Rh adatom on free-standing 1H-MoS₂ monolayer with a Mo monovacancy
functional: r²SCAN+rVV10
remark: not checked against measurements; assumes that the spin changes freely; leaving the opening costs more
cross-layer diffusion barrier from the global-minimum site: 3.68 eV

one V atom on a substrate-free 1T-SnS₂ single layer with an isolated S vacancy in the upper atomic plane of S
functional: rev-vdW-DF2 on r²SCAN+rVV10 geometries
remark: not checked against measurements; assumes that the spin changes freely
cross-layer diffusion barrier from the global-minimum site: 2.85 eV

single Rh adatom on a free-standing pristine InSe monolayer
functional: HSE06+rVV10 on r²SCAN+rVV10 geometries
remark: not checked against measurements
cross-layer diffusion barrier from the global-minimum site: 2.00 eV

lone tin atom on a free-standing one-layer GaSe membrane with one missing Se atom in the top face
functional: rev-vdW-DF2 on r²SCAN+rVV10 geometries
remark: not checked against measurements; may not be converged; assumes that the spin changes freely
cross-layer diffusion barrier from the global-minimum site: 2.10 eV

Ca adatom on free-standing 1H-TaS₂ monolayer with a Ta monovacancy
functional: rev-vdW-DF2
remark: not checked against measurements; leaving the opening costs more
cross-layer diffusion barrier from the global-minimum site: 1.07 eV

Ir adatom on free-standing 1H-MoTe₂ monolayer with a Mo monovacancy
functional: r²SCAN+rVV10
remark: not checked against measurements; leaving the opening costs more
cross-layer diffusion barrier from the global-minimum site: 4.78 eV

one Pd atom on free-standing graphene with a divacancy whose 4 rim atoms are replaced by N and O in turn
functional: r²SCAN+rVV10
remark: not checked against measurements; may not be converged; leaving the opening costs more
cross-layer diffusion barrier from the global-minimum site: 0.47 eV

single Ru adatom on a free-standing pristine InSe monolayer
functional: HSE06+rVV10 on r²SCAN+rVV10 geometries
remark: not checked against measurements; may not be converged
cross-layer diffusion barrier from the global-minimum site: 2.97 eV